{"formula": "AgFeMo₂O₈", "sg": "C2/m", "xc": "r²SCAN+rVV10", "ρ_calc [g/cm^3]": 4.63, "energy above the convex hull of competing phases [meV atom⁻¹]": 44, "energy of cohesion [eV per atom]": 5.35}
{"formula": "WReB", "sg": "Fmmm", "xc": "DFT-r2SCAN", "E_f [eV per atom]": -0.2}
{"formula": "praseodymium monosilicide", "sg": "Pnma", "case": "(211) facet", "xc": "DFT-r2SCAN", "vacuum work function [eV]": 3.0}
{"formula": "Mg₇SiN₆", "sg": "Ibam", "xc": "DFT-r2SCAN", "maximum eigenvalue of the hole effective-mass tensor [m₀]": 2.39, "VB1–VB2 splitting at the VBM [eV]": 0.37, "smallest separation ΔE_min to the next band for near-edge hole states [eV]": 0.17, "splitting between the spin-up and spin-down valence band maxima [eV]": 0.00}
{"formula": "SrB₂S₄", "sg": "P2₁/c", "xc": "r²SCAN+rVV10", "G [GPa]": 29, "elastic modulus (E) [GPa]": 74}
{"formula": "Ni₅(TeO₃)₄Br₂", "sg": "C2/c", "xc": "r²SCAN+U+rVV10", "exfoliation energy (E_exf) [meV/Å²]": 29.0}
{"formula": "GdAgSe₂", "sg": "R-3m", "xc": "DFT-r2SCAN", "E_f [eV per atom]": -1.4}
{"formula": "Ga3Se4", "sg": "R-3m", "xc": "r²SCAN+rVV10", "calculated energy gap [eV]": 0.0}
{"formula": "NbCuSi₂", "sg": "P4/nmm", "case": "(001) facet", "xc": "DFT-r2SCAN", "surface energy σ [J/m^2]": 2.2}
{"formula": "Pt₄Te₃Cl₄", "sg": "P-1", "case": "(011) facet", "xc": "r²SCAN+rVV10", "electron affinity Eea calculated with a semilocal XC functional [eV]": 5.17, "semilocal ionization energy [eV]": 5.64}
{"formula": "Cu₂MgSiSe₂S₂", "sg": "C2", "xc": "DFT-HSE06", "calculated Eg (direct) [eV]": 2.48, "calculated Eg (with SOC) [eV]": 2.45, "ρ_calc [g/cm^3]": 4.07, "energy above the convex hull of competing phases [meV atom⁻¹]": 8}
{"formula": "Bi₂Sn₄Se₇", "sg": "C2/m", "xc": "r²SCAN+rVV10", "cell volume per atom [Å^3/atom]": 28}
{"formula": "ZrTi₂O₆", "sg": "P4₂/mnm", "xc": "DFT-r2SCAN", "calculated energy gap [eV]": 2.5}
{"formula": "LuYO₃", "sg": "P3m1", "xc": "an optimally tuned hybrid (PBE-based)", "SR exact-exchange weight from optimal tuning [%]": 25.7, "Wannier spread Ω of the orbital used for tuning [Å²]": 1.20}
{"formula": "Gd2WO6", "sg": "P212121", "xc": "HSE06, on the structure from r²SCAN", "optical permittivity ε_opt": 4.17}
{"formula": "SrCu₂Al₃", "sg": "P6/mmm", "xc": "r²SCAN+rVV10", "magnetization M [μ_B/atom]": 0.0}